When a Cl atom (bonded to Mo; Cl-Mo 2.29 Å) of intact adsorbed MoCl5 on Ir(111)-(2×2) with 0.25 ML of O in fcc sites (adsorbed at an areal density of 0.98/nm²) is calculated with PBEsol ΔSCF on r2SCAN+rVV10 geometries (remark: its lab check passed, but had no case like this; may be in another magnetic state; at best metastable, as a reacted form is lower; a bond of the surface opens), the binding energy of the Cl 2p3/2 photoemission line (zero at the Fermi level, calibrated using one measured line) is 197.45 eV.
When a surface Ta atom (bonded to 5 N, and to Cl and Mo of the adsorbate; 0.4 Å below the adsorbate-free surface's top heavy atom; one of 2 alike) beside intact adsorbed MoCl5 on adsorbate-free cubic-phase TaN(100) with structural distortion (adsorbed at an areal density of 0.65/nm²) is calculated with PBEsol ΔSCF on r2SCAN+rVV10 geometries (remark: its lab check passed, but had no case like this; the thin slab distorts; the surface is metastable, as it has a lower form; may be in another magnetic state; the slab is probably too thin, so it may be 0.4 eV off), the Ta 4f7/2 binding energy shift relative to the substrate peak is 0.03 eV.
We ran PBEsol ΔSCF on r2SCAN+rVV10 geometries on a Si atom (in ClSi; bonded to Cl, and to 4 Ta of the surface) of reacted SiCl4 (split into ClSi (on Ta) and 3 × Cl (on Ta)) on bare (110)-oriented tantalum surface (adsorbed at an areal density of 0.81/nm²) (remark: its lab check passed, but had no case like this; other products may be lower) and found that its binding energy of the Si 2p3/2 photoemission line (zero at the Fermi level, calibrated using one measured line) is 99.14 eV.
We ran r2SCAN on an O atom (bonded to 3 Ga; 3.41 Å from the defect) at interstitial H (charge +1; as a hydroxyl; nearest metals Ga at 2.3 Å, Ga at 2.4 Å, Ga at 2.4 Å, Ga at 2.5 Å and Ga at 2.9 Å) in amorphous Ga2O3 (remark: such values missed their lab check; a learned potential made the glass) and found that its ¹⁷O C_Q is 5.94 MHz and its quadrupolar asymmetry is 0.56.
We ran PBEsol ΔSCF on r2SCAN+rVV10 geometries on a Ga atom (in C2H5Ga; bonded to C, and to 3 O of the surface) of the adsorbed product of the step O-H* + O-GaEt2* → (O)2GaEt* + C2H6 (earlier: GaEt3 binds at O-H and loses Et as C2H6) on InGaZnO$_{4}$ (amorphous, 6.9 surface OH per nm²) (adsorbed at an areal density of 0.86/nm²) (remark: not checked against measurements; one small patch, and a learned potential made the glass; the surface is metastable, as it has a lower form; the product may have lower forms) and found that its gallium 2p3/2 core-level binding-energy shift relative to gas-phase TEG Ga bonded to 3 C is -0.72 eV.
We ran r2SCAN on an In atom (bonded to 5 O; 3.93 Å from the defect) at an O vacancy holding two H (charge +2; as one H on metal and a hydroxyl; the missing O was bonded to 2 In and 1 Zn; nearest metals Zn at 1.9 Å, In at 2.3 Å, In at 2.5 Å, Zn at 2.7 Å and In at 3.4 Å) in In-Zn-O in the amorphous phase (In:Zn at. ratio 5:1) (remark: not checked against measurements; a learned potential made the glass; without the cell's charged background, about 0.2 eV higher per unit of positive charge; with the core hole its sign may differ) and found that its initial-state In 1s binding energy relative to the average for indium in the defect-free film is -0.14 eV and its In 1s binding energy shift without final-state effects, relative to the same atom in the absence of the defect is -0.02 eV.
We ran RPBE//r2SCAN+rVV10 on the etch step (*O)2Si(OH)2 + HF(g) + NH3(g) → (*O)SiF(OH)2 + *OH + NH3(g) (HF breaking the Si-O back bond, with NH3 as the proton's relay) on α-quartz SiO$_{2}$(0001) with 9.7 geminal OH groups per nm² (A = 1.44 nm² per surface cell) (remark: r2SCAN+rVV10 missed its lab check on barriers; a lower path may exist) and found that its energy barrier from the adsorbed state is 1.97 eV.
We ran binary-encounter-Bethe (BEB) theory on Hartree-Fock orbitals with an ωB97M-V threshold on gaseous SiHClI2 (name: chlorodiiodosilane) (remark: this method missed its lab check) and found that its maximum total electron-impact ionization cross section is 16.1 Å².